DFT results

compound  space group  functional  result
zinc-blende cobalt mononitride  -  r²SCAN  spin polarisation of the current, negative for the minority spin 0.00 %; lowest plasma frequency of any direction 4.88 eV; highest plasma frequency of any direction 4.88 eV; resistivity times mean free path 9.3 10⁻¹⁶ Ω m²; resistivity times mean free path, along the best axis 9.3 10⁻¹⁶ Ω m²; resistivity times mean free path, along the worst axis 9.3 10⁻¹⁶ Ω m²
TbOs4B4  P42/n  r²SCAN+rVV10  spin polarisation of the current, negative for the minority spin 0.00 %; root-mean-square Fermi velocity 1.58 10⁵ m/s; lowest plasma frequency of any direction 1.92 eV; resistivity times mean free path 20.5 10⁻¹⁶ Ω m²; resistivity times mean free path, along the best axis 20.0 10⁻¹⁶ Ω m²; resistivity times mean free path, along the worst axis 21.6 10⁻¹⁶ Ω m²
As3Te4  R-3m  r²SCAN  spin polarisation of the current, negative for the minority spin 0.00 %; lowest plasma frequency of any direction 5.82 eV; highest plasma frequency of any direction 7.13 eV; resistivity times mean free path 11.8 10⁻¹⁶ Ω m²; resistivity times mean free path, along the best axis 10.8 10⁻¹⁶ Ω m²; resistivity times mean free path, along the worst axis 14.5 10⁻¹⁶ Ω m²
Sc2PS  R-3m  r²SCAN  spin polarisation of the current, negative for the minority spin 0.00 %; lowest plasma frequency of any direction 4.65 eV; highest plasma frequency of any direction 5.11 eV; resistivity times mean free path 14.2 10⁻¹⁶ Ω m²; resistivity times mean free path, along the best axis 13.6 10⁻¹⁶ Ω m²; resistivity times mean free path, along the worst axis 15.6 10⁻¹⁶ Ω m²
cobalt ditelluride (CoTe2)  Pnma  r²SCAN  spin polarisation of the current, negative for the minority spin 0.00 %; lowest plasma frequency of any direction 1.54 eV; highest plasma frequency of any direction 2.85 eV; resistivity times mean free path 30.1 10⁻¹⁶ Ω m²; resistivity times mean free path, along the best axis 20.9 10⁻¹⁶ Ω m²; resistivity times mean free path, along the worst axis 52.3 10⁻¹⁶ Ω m²
LuTaC2  R-3m  r²SCAN  spin polarisation of the current, negative for the minority spin 0.00 %; lowest plasma frequency of any direction 3.53 eV; highest plasma frequency of any direction 3.64 eV; resistivity times mean free path 27.3 10⁻¹⁶ Ω m²; resistivity times mean free path, along the best axis 25.4 10⁻¹⁶ Ω m²; resistivity times mean free path, along the worst axis 28.3 10⁻¹⁶ Ω m²
CuSi2  Fm-3m  r²SCAN  spin polarisation of the current, negative for the minority spin 0.00 %; lowest plasma frequency of any direction 8.85 eV; highest plasma frequency of any direction 8.85 eV; resistivity times mean free path 7.5 10⁻¹⁶ Ω m²; resistivity times mean free path, along the best axis 7.5 10⁻¹⁶ Ω m²; resistivity times mean free path, along the worst axis 7.5 10⁻¹⁶ Ω m²
Mg5Cu12Al12  I-43m  r²SCAN  spin polarisation of the current, negative for the minority spin 0.00 %; lowest plasma frequency of any direction 3.88 eV; highest plasma frequency of any direction 3.88 eV; resistivity times mean free path 18.5 10⁻¹⁶ Ω m²; resistivity times mean free path, along the best axis 18.5 10⁻¹⁶ Ω m²; resistivity times mean free path, along the worst axis 18.5 10⁻¹⁶ Ω m²
Pt2Sn5  R-3m  r²SCAN  spin polarisation of the current, negative for the minority spin 0.00 %; lowest plasma frequency of any direction 4.79 eV; highest plasma frequency of any direction 5.34 eV; resistivity times mean free path 16.4 10⁻¹⁶ Ω m²; resistivity times mean free path, along the best axis 14.8 10⁻¹⁶ Ω m²; resistivity times mean free path, along the worst axis 17.3 10⁻¹⁶ Ω m²
PtSe4  P21/c  r²SCAN+rVV10  spin polarisation of the current, negative for the minority spin 0.00 %; root-mean-square Fermi velocity 3.35 10⁵ m/s; lowest plasma frequency of any direction 1.39 eV; resistivity times mean free path 66.3 10⁻¹⁶ Ω m²; resistivity times mean free path, along the best axis 59.5 10⁻¹⁶ Ω m²; resistivity times mean free path, along the worst axis 82.3 10⁻¹⁶ Ω m²
HgGeTe  P3m1  r²SCAN+rVV10  spin polarisation of the current, negative for the minority spin 0.00 %; root-mean-square Fermi velocity 7.93 10⁵ m/s; lowest plasma frequency of any direction 3.43 eV; resistivity times mean free path 31.4 10⁻¹⁶ Ω m²; resistivity times mean free path, along the best axis 28.1 10⁻¹⁶ Ω m²; resistivity times mean free path, along the worst axis 33.3 10⁻¹⁶ Ω m²
Pd2Ga2Al  P-3m1  r²SCAN  spin polarisation of the current, negative for the minority spin 0.00 %; lowest plasma frequency of any direction 5.20 eV; highest plasma frequency of any direction 6.15 eV; resistivity times mean free path 14.5 10⁻¹⁶ Ω m²; resistivity times mean free path, along the best axis 13.3 10⁻¹⁶ Ω m²; resistivity times mean free path, along the worst axis 17.7 10⁻¹⁶ Ω m²
Bi2Sb  P-3m1  r²SCAN+rVV10  spin polarisation of the current, negative for the minority spin 0.00 %; root-mean-square Fermi velocity 16.71 10⁵ m/s; lowest plasma frequency of any direction 10.67 eV; resistivity times mean free path 7.4 10⁻¹⁶ Ω m²; resistivity times mean free path, along the best axis 7.3 10⁻¹⁶ Ω m²; resistivity times mean free path, along the worst axis 7.4 10⁻¹⁶ Ω m²
Ho2CuGe3  P3m1  r²SCAN  spin polarisation of the current, negative for the minority spin 0.00 %; lowest plasma frequency of any direction 2.16 eV; highest plasma frequency of any direction 5.08 eV; resistivity times mean free path 19.7 10⁻¹⁶ Ω m²; resistivity times mean free path, along the best axis 14.8 10⁻¹⁶ Ω m²; resistivity times mean free path, along the worst axis 60.0 10⁻¹⁶ Ω m²
HfTaN2  P63/mmc  r²SCAN  spin polarisation of the current, negative for the minority spin 0.00 %; lowest plasma frequency of any direction 4.77 eV; highest plasma frequency of any direction 5.94 eV; resistivity times mean free path 10.0 10⁻¹⁶ Ω m²; resistivity times mean free path, along the best axis 7.3 10⁻¹⁶ Ω m²; resistivity times mean free path, along the worst axis 12.3 10⁻¹⁶ Ω m²
KAu11Ga20  P4mm  r²SCAN+rVV10  spin polarisation of the current, negative for the minority spin 0.00 %; root-mean-square Fermi velocity 8.43 10⁵ m/s; resistivity times mean free path 16.0 10⁻¹⁶ Ω m²; resistivity times mean free path, along the best axis 11.7 10⁻¹⁶ Ω m²; highest plasma frequency of any direction 6.10 eV
CsRu2P2  I4/mmm  r²SCAN  spin polarisation of the current, negative for the minority spin 0.00 %; lowest plasma frequency of any direction 1.18 eV; highest plasma frequency of any direction 3.74 eV; resistivity times mean free path 23.5 10⁻¹⁶ Ω m²; resistivity times mean free path, along the best axis 16.7 10⁻¹⁶ Ω m²; resistivity times mean free path, along the worst axis 130.1 10⁻¹⁶ Ω m²
MgHf3S6  C2/m  r²SCAN+rVV10  spin polarisation of the current, negative for the minority spin 0.00 %; root-mean-square Fermi velocity 5.92 10⁵ m/s; lowest plasma frequency of any direction 1.85 eV; resistivity times mean free path 20.0 10⁻¹⁶ Ω m²; resistivity times mean free path, along the best axis 14.1 10⁻¹⁶ Ω m²; resistivity times mean free path, along the worst axis 85.0 10⁻¹⁶ Ω m²
Ag4Sn  R-3m  r²SCAN+rVV10  spin polarisation of the current, negative for the minority spin 0.00 %; root-mean-square Fermi velocity 13.17 10⁵ m/s; lowest plasma frequency of any direction 7.56 eV; resistivity times mean free path 10.2 10⁻¹⁶ Ω m²; resistivity times mean free path, along the best axis 9.5 10⁻¹⁶ Ω m²; resistivity times mean free path, along the worst axis 11.8 10⁻¹⁶ Ω m²
Be2GaC  P-3m1  r²SCAN  spin polarisation of the current, negative for the minority spin 0.00 %; lowest plasma frequency of any direction 6.93 eV; highest plasma frequency of any direction 7.27 eV; resistivity times mean free path 11.8 10⁻¹⁶ Ω m²; resistivity times mean free path, along the best axis 11.1 10⁻¹⁶ Ω m²; resistivity times mean free path, along the worst axis 13.6 10⁻¹⁶ Ω m²
KMoO2F  P3121  r²SCAN+rVV10  spin polarisation of the current, negative for the minority spin 98 %; root-mean-square Fermi velocity 3.00 10⁵ m/s; lowest plasma frequency of any direction 1.20 eV; resistivity times mean free path 88.8 10⁻¹⁶ Ω m²; resistivity times mean free path, along the best axis 83.2 10⁻¹⁶ Ω m²; resistivity times mean free path, along the worst axis 102.8 10⁻¹⁶ Ω m²
MgNiPdSb  P4/nmm  r²SCAN  spin polarisation of the current, negative for the minority spin 0.00 %; lowest plasma frequency of any direction 4.78 eV; highest plasma frequency of any direction 5.27 eV; resistivity times mean free path 12.7 10⁻¹⁶ Ω m²; resistivity times mean free path, along the best axis 12.0 10⁻¹⁶ Ω m²; resistivity times mean free path, along the worst axis 14.3 10⁻¹⁶ Ω m²
Hf3Al3C5  P63/mmc  r²SCAN  spin polarisation of the current, negative for the minority spin 0.00 %; lowest plasma frequency of any direction 0.56 eV; highest plasma frequency of any direction 4.43 eV; resistivity times mean free path 33.0 10⁻¹⁶ Ω m²; resistivity times mean free path, along the best axis 22.2 10⁻¹⁶ Ω m²; root-mean-square Fermi velocity 8.85 10⁵ m/s
LiCu2Sn  Fm-3m  r²SCAN  spin polarisation of the current, negative for the minority spin 0.00 %; lowest plasma frequency of any direction 7.67 eV; highest plasma frequency of any direction 7.67 eV; resistivity times mean free path 10.4 10⁻¹⁶ Ω m²; resistivity times mean free path, along the best axis 10.4 10⁻¹⁶ Ω m²; resistivity times mean free path, along the worst axis 10.4 10⁻¹⁶ Ω m²